Calculated properties

BiInAu4Sb2 (I4/mmm), neutral antisite indium on the bismuth sublattice, simulation box of 32 atoms by HSE06 → average DOS within approximately ±0.4 eV of the Fermi level 0.406 states/eV per atom